{"formula": "dissociation of adsorbed BBr2 into adsorbed BBr and Br on Mo(321)", "xc": "RPBE//rev-vdW-DF2", "transition-state energy relative to the adsorbed reactant [eV]": 0.03}
{"formula": "gaseous RuI3", "case": "name: ruthenium triiodide", "xc": "PBE0-D3(BJ)//ωB97X-D3(BJ)", "remark": "not checked against measurements", "vertical ionisation energy (VIE) [eV]": 8.30, "EA (adiabatic) [eV]": 3.64}
{"formula": "gaseous S2F2⁺", "case": "doublet, cation of: disulfur difluoride", "xc": "ωB97X-D3(BJ)", "net charge on each F atom from Hirshfeld population analysis [e]": 0.02, "net charge on each S atom from Hirshfeld population analysis [e]": 0.48, "Hirshfeld spin population per F atom": 0.08, "Hirshfeld spin population per S atom": 0.42}
{"formula": "unsupported 8-cation-layer ZrO2 (011) slab cleaved from the monoclinic P21/c phase", "case": "with 2 H2O taken up on each face per 38 Å² cell", "xc": "PBEsol on r2SCAN+rVV10 geometries", "remark": "the same calculation in r2SCAN+rVV10 missed its lab check", "surface energy per unit area (mean of both faces, relative to the crystal and free H2O at 0 K) [J/m^2]": 0.15, "ΔE per adsorbed H2O with respect to the clean film (negative when adsorption is favored) [eV]": -1.580}
{"formula": "rock-salt tantalum carbide", "case": "In_Ta", "xc": "RPBE", "remark": "not checked against measurements", "relaxation volume ΔV_rel [Å³]": 4.6, "strain derivative of the formation energy under tensile biaxial strain in the (001) plane [meV/%]": -146, "∂E_form/∂ε for [100] uniaxial loading with free lateral relaxation, tensile strain positive [meV/%]": -62}
{"formula": "Al2O3 on InGaZn4O7 (both amorphous)", "case": "Al atom (bonded to 4 O at 1.70 to 1.89 Å; 0.7 Å into the amorphous InGaZn4O7 from the interface) in a stack", "xc": "r2SCAN ΔSCF on HSE06 geometries", "remark": "atoms' shifts narrowly missed their lab check; one small model of the interface; the frozen core made Al's shifts 12% off in test molecules; includes this model's interface dipole", "E_B − ⟨E_B⟩ for Al 2p (average taken inside the amorphous Al2O3) [eV]": -0.22}
{"formula": "amorphous multicomponent oxide with In, Ga and Zn cations in a mole ratio of 1:1:4", "case": "O atom (neighbours Zn at 1.91 Å (which has 4 O), Zn at 1.98 Å (4 O), Zn at 1.99 Å (4 O); 3.39 Å from the defect) at an O vacancy holding one H (charge -1; as H on metal; the missing O was bonded to 1 In and 2 Zn; nearest metals Zn at 1.9 Å, Zn at 1.9 Å, In at 2.5 Å, Zn at 3.0 Å and Ga at 3.1 Å)", "xc": "LAK ΔSCF on r2SCAN geometries", "remark": "not checked against measurements; a learned potential made the glass; metals trap two of the electrons, and in HSE06 such forms are almost never as stable as charge +1; includes a lasting rearrangement of the glass; without the cell's charged background, about 0.2 eV higher per unit of positive charge", "O 1s BE shift vs. mean O BE of the defect-free film [eV]": -0.84}
{"formula": "CF adsorbed on hydroxylated α-cristobalite SiO2(101) with 4.9 single Si–OH groups per nm²", "case": "coverage 0.61 per nm², intact", "xc": "r2SCAN+rVV10", "remark": "at best metastable, as a reacted form is lower in r2SCAN+rVV10", "Bader charge on the adsorbate (net, positive for electron loss) [e]": -0.06, "adsorption-induced vacuum level shift [eV]": 0.12, "absolute Hirshfeld spin moment of the adsorbate [Bohr magnetons]": 0.88}
{"formula": "bare Ru(0001) surface", "case": "bis(ethylcyclopentadienyl)ruthenium adsorbed on a full inhibitor layer of butylphosphonic acid (bound by BuPO3H2 → PC4H10O3* + ½ H2; 5.7 per nm²), 1.57 nm² cell", "xc": "r2SCAN+rVV10", "remark": "not checked against measurements; the reference layer relaxed to a lower form", "adsorption energy of the intact molecule, negative when bound [eV]": -0.67}
{"formula": "CaCu2Si2", "sg": "I4/mmm, No. 139", "xc": "r2SCAN + Boltzmann transport", "remark": "this method missed its lab check", "phonon-limited electrical resistivity along a at 673 K [uOhm cm]": 23.7, "c-axis phonon-limited resistivity at 673 K [uOhm cm]": 17.1, "direction-averaged phonon-limited resistivity at 673 K [uOhm cm]": 21.0}
{"formula": "clean (100) surface of MgO", "case": "ligand transfer O* + SF4 → O-SF3* + F*, which hands F to a top Mg atom (originally bonded to 5 O), 1.41 nm² cell", "xc": "rev-vdW-DF2//r2SCAN+rVV10", "remark": "not checked against measurements", "initial-state adsorption energy E_ads (negative values indicate binding) [eV]": -1.22, "E(product) − E(separated reactants) [eV]": -0.72, "energy of reaction at the most stable site found, referenced to the separated reactants [eV]": -0.93}
{"formula": "Si(100)-(2×1) with H-Si-Si-H surface dimers (one H per dimer atom)", "case": "reaction Si-H* + Mo(PhEt)2 → Si-Mo(PhEt)(PhEt·H)* (Mo(PhEt)2 = bis(ethylbenzene)molybdenum), 1.18 nm² cell", "xc": "rev-vdW-DF2//r2SCAN+rVV10", "remark": "r2SCAN+rVV10 missed its lab check on barriers; a lower path may exist; an electron probably moves on adsorption; crowded by its periodic images; the saddle may be that of another motion", "activation barrier relative to the adsorbed state [eV]": 1.40}
{"formula": "two-atom system of uncharged Ni and Sb in free space", "case": "lowest electronic state found, spin-unrestricted", "xc": "scalar-relativistic r2SCAN", "expectation value of S² at a separation of 0.3 Å": 0.75, "expectation value of S² at a separation of 0.35 Å": 0.75, "expectation value of S² at a separation of 0.4 Å": 0.75, "expectation value of S² at a separation of 0.45 Å": 0.76, "expectation value of S² at a separation of 0.5 Å": 0.76, "expectation value of S² at a separation of 0.6 Å": 0.76}
{"formula": "gas-phase reaction Hf(MeCp)2(CH3)2 + cyclo[NHSiH2NHSiH2] → Hf(cyclo[NSiH2NHSiH2])(MeCp)2(CH3) + CH4", "case": "second reactant: a molecular model of a silazane ring of two Si; surface modeled: silicon nitride", "xc": "ωB97X-D3(BJ)", "remark": "a structure keeps a stray imaginary mode", "S(products) − S(reactants) at 298 K and 1 bar [J/(mol K)]": -39.6, "zero-point energy correction to the reaction enthalpy [kJ mol⁻¹]": 2.6}
{"formula": "aqueous conversion of [Ti(C6H5O7)(OH)(H2O)2] (distorted octahedral, singlet, ligand bound by 1 alcohol O and 2 carboxyl O, protonated at carboxyl O) to [Ti(C6H6O7)(OH)2(H2O)] (octahedral, singlet, ligand bound by 1 alcohol O and 2 carboxyl O, protonated at carboxyl O ×2)", "case": "balanced by liquid water; ligand, in any protonation state: citrate", "xc": "PBE0-D3(BJ)/SMD//B3LYP-D4 with no outer waters", "remark": "not checked against measurements", "standard free energy change ΔG° at 25 °C [kJ mol⁻¹]": 4.5}
{"formula": "the reaction SiCl3CH2CHCH2* → SiCl2CH2CHCH2* + Cl* on Co/Si-terminated CoSi(100)", "xc": "harmonic transition-state theory on RPBE//rev-vdW-DF2", "remark": "an adsorbed state has a lower form, perhaps behind a barrier; DFT didn't follow the whole path", "decadic logarithm of the forward rate coefficient in s⁻¹ at 200 °C": 7.4, "decadic logarithm of the forward rate coefficient in s⁻¹ at 300 °C": 8.2, "decadic logarithm of the forward rate coefficient in s⁻¹ at 400 °C": 8.8}